Crystal, Space group, Case, Functional, Remark, Result, lab value
trigonal Rh3Mn2Sb (10-10) surface, P-3m1, 11.3 Å film, PBEsol+DMFT, -, largest long-lived d-shell local moment in the paramagnetic state 4.190 Bohr magnetons; largest unscreened (instantaneous) d-shell local moment 4.258 Bohr magnetons, -
triclinic ScSeS (100) surface, P-1, 7.4 Å film, r²SCAN, -, E_vac − E_VBM 4.70 eV, -
Mg8SiSn3, -, "slab model of the (111) surface, about 12 Å thick", LDA, -, E_vac − E_VBM 3.55 eV, -
Nb3W4Mo, P4/mmm, "neutral Nb vacancy (site 2 of 2), 32-atom cell, from the pure elements", PET-OMat-S (machine-learned potential), -, energy of formation 4.68 eV, -
Ni2SiO4 spinel, -, "W-for-Ni substitution, 12.5% W", r²SCAN, "doubtful: differences from other cells or methods may come from unequal k-meshes, smearings or other settings", maximum atom-resolved spin moment 1.668 Bohr magnetons, -
RuB, -, "slab model of the (11-20) surface, about 7 Å thick", PBEsol+DMFT, -, largest long-lived d-shell local moment in the paramagnetic state 0.161 Bohr magnetons; largest unscreened (instantaneous) d-shell local moment 1.510 Bohr magnetons; ratio of the quasiparticle effective mass to the band mass 1.196, -
trigonal Zn2MgSSe2 (11-20) surface, P3m1, 6.0 Å film, r²SCAN, -, theoretical electronic band gap 2.83 eV, -
orthorhombic Ga6Au5Ag3, Amm2, -, MACE-MPA-0 (machine-learned potential), doubtful: it relaxed to a cell whose proportions differ from the given one's by over 8%, cell volume per atom 18.2 Å3/atom, -
tetragonal Ga3AuNi4, P4/mmm, "neutral Au vacancy defect, 32-atom cell", MS-PBEl, -, N(E) within ~0.4 eV of EF 0.507 states/eV per atom, -
triclinic Se2S, P1, "neutral Se vacancy defect (site 2 of 4), 36-atom cell, S-rich", r²SCAN+D3(BJ), -, energy of formation 0.57 eV, -
orthorhombic ZnRu6V5 (010) surface, Cmmm, 6.3 Å film, SG4, -, electron work function 4.87 eV, -
Be2SnSiP4, I-4, "Ga substituting for Si, 1 in 5", PET-OMAD-S (machine-learned potential), -, substitution energy 0.31 eV, -
tetragonal NiCo3Mn4 (110) surface, P4/mmm, 10.0 Å film, r²SCAN+rVV10, -, total magnetic moment per atom 2.43 μ_B/atom, -
Ta6Mo5Co, Immm, "(001) surface, 20.2 Å film", HSE06, -, electron work function 4.80 eV, -
monoclinic SnSiGe2, Pm, "neutral Sn-on-Ge antisite defect (next to 3 Ge and 1 Sn), 32-atom cell", optB88-vdW, -, theoretical energy gap between occupied and unoccupied states 0.000 eV, -
Zr4N, -, "(110) film, about 11 Å thick, with Hf for the outermost Zr", HSEsol, -, theoretical electronic band gap 0.00 eV, -
rhombohedral Ti2CSb, R-3m, "neutral interstitial O, 28-atom cell", r²SCAN, -, N(E) within ~0.4 eV of EF 0.667 states/eV per atom, -
monoclinic SiGe, Cm, -, HSE06@PBE, -, theoretical electronic band gap 1.02 eV, "Si0.5Ge0.5 (alloy, amorphous): optical gap 1.45 eV (film, hydrogenated a-Si,Ge:H, about 50 at.% Ge, glow discharge, Tauc plot)"
rhombohedral Sn2ZnNi4Y (11-20) surface, R-3m, 10.5 Å film, PBEsol, -, N(E) within ~0.2 eV of EF 0.638 states/eV per atom, -
layered perovskite RuSr2O4, -, "Bi-for-Ru substitution, 1 in 5", HSE06, doubtful: the cell isn't fully relaxed, N(E) within ~0.4 eV of EF 0.151 states/eV per atom, -
Fe5Co3B8, Pm, -, vdW-DF-C09, -, N(E) within ~0.4 eV of EF 0.693 states/eV per atom; spin polarization ratio near the Fermi energy -51.60 %; maximum atom-resolved spin moment 1.469 Bohr magnetons, -
tetragonal MoGe2, -, "Ni-for-Ge substitution, 1 in 18", LDA, doubtful: it includes the strain energy of another functional's geometry, substitution energy 1.20 eV, -
hexagonal Sr5As3, P63/mcm, -, HISS, -, N(E) within ~0.4 eV of EF 0.204 states/eV per atom, -
rhombohedral CuAuRh2Sc4, R-3m, -, PBEsol, -, lowest zone-centre optic mode frequency (negative when imaginary) 63.34 cm⁻¹, -
Na5Cl4Br, C2/m, -, LDA, -, cell volume per atom 21.5 Å3/atom, -
tetragonal TlFe2S2, I4/mmm, "Mn-for-Fe substitution, 1 in 10", PET-OMat-S (machine-learned potential), -, substitution energy -0.04 eV, -
chalcopyrite ZnSiAs2, I-42d, "Se-for-Zn substitution, 1 in 10", HSE06, -, lattice parameter along the a axis 5.689 Å; length of lattice vector c 10.86 Å; average bond length at the dopant site (4 nearest neighbors) 2.724 Å; relative change in volume per atom 1.379 %, -
CuPt2, -, "slab model of the (0001) surface, about 13 Å thick", MS0, doubtful, N(E) within ~0.2 eV of EF 1.040 states/eV per atom, -
triclinic CdSbAsO5, P-1, -, r²SCAN, -, onset energy of strong light absorption (abs. coeff. 10/μm) 3.988 eV; 589 nm reflectivity 12.70 %; 589 nm refractive index 2.108; extinction coefficient at 589 nm 0.000; 193 nm refractive index 2.061; extinction coefficient at 193 nm 1.008, -
monoclinic Zr6N5O (010) surface, C2/m, 4.8 Å film, r²SCAN, -, electron work function 3.48 eV, -
monoclinic La2SeS3, Pc, -, HSE06, -, formation energy per atom -2.04 eV/atom, -
monoclinic SnSi8C (010) surface, Cm, 3.7 Å film, r²SCAN, -, avg. NN distance rNN 2.114 Å; z_max − z_min of the slab's atomic positions 2.815 Å; separation of the closest pair of atoms 1.767 Å, -